DFT results

crystal  symmetry  system  method  result  measured
LiNpSb2O8  Cmmm  -  r²SCAN  electron m* (∥ c) 0.80 m₀; a-axis electron effective mass 1.2 m₀; me* along b 5.8 m₀  -
HfZrPd2Ag2In2  P-4m2  -  r²SCAN  magnitude of e²qQ/h at the Zr site 0.433 MHz; highest ν_NQR(Zr) 0.130 MHz; principal EFG component Vzz at the Pd site 0.96 ×10²¹ V/m²; η of the EFG at Pd 0.90; magnitude of e²qQ/h at the Pd site 15.3 MHz; highest ν_NQR(Pd) 4.12 MHz  -
tetragonal Ag3AuPd12  P4/mmm, No. 123  -  r²SCAN  DOS(EF) 1.00 per eV per atom  -
monoclinic magnesium antimonide  C2/m, No. 12  121Sb Mössbauer spectroscopy  r2SCAN+rVV10  site-averaged isomer shift δIS (rel. to InSb) 1.43 mm/s  -
hexagonal Cu3LaPd2  P6/mmm, No. 191  -  r²SCAN  DOS(EF) 0.23 per eV per atom  -
monoclinic PRbSe4Sn  P2_1/m, No. 11  -  r2SCAN+rVV10  ⟨V_Bader⟩(Rb) 28.8 Å³; ⟨V_Bader⟩(Sn) 23.5 Å³; ⟨V_Bader⟩(P) 14.2 Å³; ⟨V_Bader⟩(Se) 34.4 Å³  -
monoclinic O5Pu2Si  C2/c, No. 15  -  r2SCAN+U  largest on-site spin moment (sphere-integrated) 4.39 μB; min E(other magnetic orders) − min E(altermagnetic orders) -1.3 meV per magnetic atom  -
orthorhombic thallium manganese chloride  Pnma, No. 62  -  HSE06  maximum magnitude of the atomic-sphere moment μ(Mn) 4.48 μB  TlMnCl3 (phase not stated): ordered moment 4.7 μB (for Mn, 77 K)
tetragonal Co2RhTi5Zr2  P4/mbm, No. 127  -  r²SCAN  average Bader charge of Zr 0.66 e; average Bader charge of Ti 1.01 e; average Bader charge of Co -2.12 e; average Bader charge of Rh -2.12 e  -
tetragonal Ga3In8Sn4  P-4m2, No. 115  -  r²SCAN  free-carrier plasma energy without interband screening 5.80 eV; lowest bare plasma energy over all polarisations 5.65 eV; ħω of the lowest plasmon 12.00 eV; plasmonic FOM (−Re ε/Im ε) at 633 nm 1.9; solar absorptance of an opaque sample 12 %; visible light transmittance of a 10 nm film 12 %  -
orthorhombic RuSbTe  Pmn2_1, No. 31  -  r²SCAN  average Bader charge of Ru -0.28 e; average Bader charge of Sb 0.31 e; average Bader charge of Te -0.04 e  -
monoclinic Br2ClInSr  P2_1/m, No. 11  -  r2SCAN+rVV10 shifted to the HSE06 gap  n at 589 nm along the indicatrix axis 17° from the crystallographic c axis 2.03; refractive index for 589 nm light polarised parallel to the b-axis 2.04; index of refraction at 14° to the a-axis for a wavelength of 589 nm 2.07  -